Within PBEsol, a (110) film of GaSb (about 11 Å thick, with As for the outermost Sb) is found to have an ionization energy of 4.67 eV.

The (11-20) facet of ordered In<sub>0.4</sub>Ga<sub>0.4</sub>Al<sub>0.2</sub>As in R3m (4.1 Å slab) was studied in r²SCAN (remark: doubtful: it includes the strain energy of another functional's geometry), where its surface energy equals 0.51 J/m2.

Within PBEsol, a neutral oxygen monovacancy (next to 1 Ti) in TiBaO<sub>3</sub> in Pm (30 atoms/cell) is found to have a largest shift of a host atom of 0.335 Å.

The (10-10) facet of hcp Al (9.8 Å slab) was studied in PBEsol, where its surface energy equals 0.97 J/m2. Measurements on Al (fcc, Fm-3m) find a mean surface energy of 1.169 J/m² (polycrystal, ultrasonic measurement).

Within PET-OMat-S (machine-learned potential), a substitutional zinc impurity at the cobalt site in C15 Co<sub>2</sub>Ta (1 in every 16 substituted) is found to have a substitution energy of 0.34 eV.

Within PBEsol, the (11-20) facet of rhombohedral GeSe (9.8 Å slab) is found to have a surface energy of 0.40 J/m2.

Within SevenNet-l3i5 (machine-learned potential), ordered ZnHf<sub>0.25</sub>Zr<sub>0.75</sub>O<sub>3</sub> in R3 is found to have a shear modulus (Hill average) of 61.59 GPa, a Young's modulus (Hill average) of 161.8 GPa, a highest zone-centre vibration of the computed cell of 712.4 cm⁻¹, an energy of mixing from ZnZrO3 and ZnHfO3 in the R3c structure of 0.342 meV/atom, a Poisson's ratio (Hill average) of 0.314 and a longitudinal speed of sound in a polycrystal of 6.047 km/s.

ordered Ba<sub>0.5</sub>Sr<sub>0.5</sub>Zr<sub>0.5</sub>Ti<sub>0.5</sub>O<sub>3</sub> in F-43m was studied in PBE0, where its computed band gap equals 4.68 eV.

Within PBE, Li2Pd2PtSN8 in C2/m is found to have an energy of formation of 0.80 eV/atom.

The (100) surface of BiCuSeO in P4/nmm (5.8 Å film) was studied in LDA, where its mean distance to the nearest neighbour equals 2.277 Å, its distance between the film's outermost nuclei equals 4.246 Å and its shortest distance between two atoms equals 2.140 Å.

Within r²SCAN, a neutral gallium monovacancy in ordered Ga<sub>0.5</sub>Al<sub>1.5</sub>O<sub>3</sub> in R3 (pure-element reservoirs, 40-atom supercell) is found to have a defect formation energy of 9.38 eV.

Within r²SCAN, a neutral molybdenum-on-tungsten antisite defect in MoW<sub>2</sub> in P-3m1 (27 atoms/cell) is found to have a density of states within about 0.4 eV of the Fermi level of 0.485 states/eV per atom.

A substitutional aluminum impurity at the nickel site (site 2 of 5) in Ni<sub>8</sub>CoFe<sub>3</sub> in Pmmm (12.5% Al doping) was studied in PBEsol (remark: doubtful), where its net spin moment of the cell equals 13.39 μB.

Within MACE-MPA-0+D3(BJ) (machine-learned potential), SiO<sub>2</sub> in P6<sub>2</sub>22 is found to have an energy of formation of -2.99 eV/atom. Measurements on SiO2 (c II, P3121) find a formation enthalpy of -910.7 kJ/mol (298.15 K, crystalline form stable below 848 K).

Within PBEsol, the (11-20) facet of NiCoSi<sub>4</sub> in R-3m (3.8 Å slab) is found to have a work function of 4.73 eV.

Within PBE, a substitutional antimony impurity at the selenium site in marcasite-type FeSe<sub>2</sub> (1 in every 16 substituted) (remark: doubtful: it includes the strain energy of another functional's geometry) is found to have a substitution energy of 0.81 eV.

The (110) facet of NbTiSi<sub>4</sub> in F222 (6.2 Å slab) was studied in PBEsol, where its work function equals 4.23 eV.

Within PBE+D3, a 2D sheet of BP is found to have a mean in-plane Young's modulus of the sheet of 131.3 N/m.

Within PBE+D3(BJ), InSbTe3 in R3m is found to have a volume of 30.8 Å³/atom.

Within PET-OMAD-S+D3(BJ) (machine-learned potential), a 2D sheet of ordered Sb<sub>2</sub>S<sub>1.5</sub>Te<sub>1.5</sub> in Cm (2-layer stack) is found to have a cleavage energy of 0.69 J/m2.

The (11-20) facet of BiMn in P6<sub>3</sub>/mmc (6.2 Å slab) was studied in PBEsol, where its net moment equals 1.76 μB/atom.

Within LDA, the (11-20) facet of rhombohedral Al<sub>4</sub>C<sub>3</sub> (6.7 Å slab) is found to have an ionization energy of 4.87 eV.

The (11-20) facet of GaLiAsI in R3m (8.3 Å slab) was studied in r²SCAN, where its ionization energy equals 5.30 eV.

Within r²SCAN, a substitutional antimony impurity at the sulfur site (site 1 of 4) in Zn<sub>3</sub>S<sub>2</sub>Se in Cm (25% Sb doping) is found to have a lattice constant a of 14.81 Å, a lattice constant b of 3.796 Å, a lattice constant c of 9.656 Å, a mean distance from the doped site to its 4 nearest neighbours of 2.606 Å and a change in volume per atom of 5.927 %.

Mo<sub>2</sub>C in P-3m1 was studied in PBE, where its volume equals 12.6 Å³/atom.

Within PBE, the (0001) facet of omega-phase Zr (14.7 Å slab) is found to have a work function of 3.38 eV. Measurements on Zr (phase not stated) find a work function of 4.12 eV (Richardson value, thermionic emission).

The (001) facet of rock-salt YbS in Fm-3m (17.0 Å slab) was studied in PBE, where its work function equals 2.62 eV.

Within PBEsol, Nb2CN in Pmmn is found to have a density of states within about 0.2 eV of the Fermi level of 0.415 states/eV per atom.

Al substituting for Ge in Ti2CGe MAX phase in P63/mmc (12.5% Al) was studied in r²SCAN, where its lattice constant a equals 3.082 Å, its lattice constant c equals 13.01 Å, its mean distance from the doped site to its 12 nearest neighbours equals 2.927 Å and its change in volume per atom equals 0.397 %.

The (11-20) surface of HfMg in P-6m2 (6.1 Å film) was studied in PBE, where its density of states within about 0.2 eV of the Fermi level equals 1.332 states/eV per atom.

Within r²SCAN, ordered Mg<sub>0.5</sub>Cd<sub>0.5</sub>Te in R3m is found to have a lattice constant a of 4.607 Å, a lattice constant c of 22.50 Å, a density of 4.720 g/cm³, a mean distance to the nearest neighbour of 2.808 Å and a shortest distance between two atoms of 2.797 Å.

Within PBE+D3(BJ), a substitutional antimony impurity at the sulfur site in ordered CsNaTe<sub>0.5</sub>S<sub>0.5</sub> in P4mm (1 in every 4 substituted) (remark: doubtful: it includes the strain energy of another functional's geometry) is found to have a substitution energy of 2.88 eV.